Computed values

r2SCAN+rVV10 run on Br-adsorbed Rh(100) (θ = 3.5 Br/nm², initially adsorbate-free surface), 1.15 nm² cell (remark: from a provisional projection; its electronic state is in doubt) finished: pre-modification mean ICOHP of the Rh-Rh back bonds that survive, at surface Rh that becomes bonded to 1 added Br = -1.33 eV, final-state average ICOHP of the unbroken back bonds to Rh of surface Rh atoms having 1 added Br neighbours = -1.27 eV